{"formula": "rhombohedral LiBiO3", "sg": "R3c, No. 161", "case": "in the LiNbO3 lattice", "xc": "DFT (PBEsol)", "lowest ω_opt(Γ) (< 0 if imaginary) [1/cm]": 159.6}
{"formula": "hexagonal CaTiCo10", "sg": "P6/mmm, No. 191", "xc": "DFT (PBE)", "remark": "doubtful", "D(E) averaged from about 0.4 eV below to about 0.4 eV above EF [states/eV per atom]": 1.372, "electron spin polarization in an energy window around EF [%]": -67.38, "largest local magnetic moment (spin contribution) [μB]": 1.611}
{"formula": "GaAl2As2Bi", "sg": "P3m1", "xc": "DFT-LDA", "heat of formation [eV atom⁻¹]": -0.22}
{"formula": "tetragonal HgIn2S4", "sg": "P-42m, No. 111", "xc": "DFT (PBEsol)", "computed bandgap [eV]": 0.96, "experiment": "HgIn2S4 (spinel, Fd-3m): band gap = 2.0 eV (300 K, direct, optical)"}
{"formula": "trigonal MgHgZn2O4", "sg": "P3m1, No. 156", "xc": "DFT (PBE)", "remark": "without LO-TO splitting", "highest optical phonon frequency at Γ [1/cm]": 557}
{"formula": "tetragonal TlNb4O5F", "sg": "P4/mmm, No. 123", "xc": "SevenNet-l3i5 (machine-learned potential)", "atomic volume [Å3/atom]": 14.0}
{"formula": "trigonal ordered WSe1.25Te0.75", "sg": "P3m1, No. 156", "xc": "SevenNet-0+D3(BJ) (machine-learned potential)", "lowest ω_opt(Γ) (< 0 if imaginary) [1/cm]": 10.02}
{"formula": "orthorhombic CdZnGeO4", "sg": "Imma, No. 74", "case": "in the CdZnSnO4 lattice", "xc": "DFT (PBEsol)", "mean NN distance [Å]": 1.953, "mean distance d_avg of the 4 nearest atoms from the Ge site [Å]": 1.836}
{"formula": "monoclinic ordered Sn0.2Si0.8", "sg": "Cm, No. 8", "case": "(001)-plane biaxial strain: +2.4%, cell clamped out of plane", "xc": "DFT (PBEsol)", "strain energy [meV per atom]": 14.43, "average of the two in-plane principal stresses (tension taken as positive) [GPa]": 4.083}
{"formula": "tetragonal CoPt2NiAl4", "sg": "I4mm, No. 107", "xc": "PET-OMat-S (machine-learned potential)", "compression modulus [GPa]": 160}
{"formula": "triclinic VAsO5", "sg": "P-1, No. 2", "case": "ε_biax = +3% in the (001) plane", "xc": "PBE+D3(BJ)", "maximum first-shell bond length around vanadium [Å]": 1.562, "strain along the (001) plane normal [%]": -0.210}
{"formula": "rhombohedral GaPbTe", "sg": "R-3m, No. 166", "xc": "rev-vdW-DF2", "D(E) averaged from about 0.2 eV below to about 0.2 eV above EF [states/eV per atom]": 0.528}
{"formula": "SnSi4C5", "sg": "R3m", "case": "+1.5% biaxial strain in the (0001) plane", "xc": "MACE-MPA-0+D3(BJ) (machine-learned potential)", "strain energy [meV per atom]": 7.361, "average of the two in-plane principal stresses (tension taken as positive) [GPa]": 6.670}
{"formula": "rhombohedral ordered Na0.6Li0.4F", "sg": "R-3m, No. 166", "case": "uniaxial strain ∥ [0001]: +3%", "xc": "PET-MAD-S 1.6 (machine-learned potential)", "strain energy [meV per atom]": 2.823, "longitudinal stress in uniaxial tension (+) or compression (−) [GPa]": 2.910}
{"formula": "tetragonal Ta6PtPd", "sg": "P4/mmm, No. 123", "xc": "PET-OMat-S (machine-learned potential)", "heat of formation [eV atom⁻¹]": -0.20}
{"formula": "monoclinic ordered Ta0.25Nb0.75N", "sg": "C2, No. 5", "case": "+0.75% shear, axes [100] and [001]", "xc": "DFT (PBE)", "remark": "doubtful: the k-points may have missed a band edge, or a crossing of bands", "hole conductivity effective mass (directional harmonic mean) [m_0]": 0.809}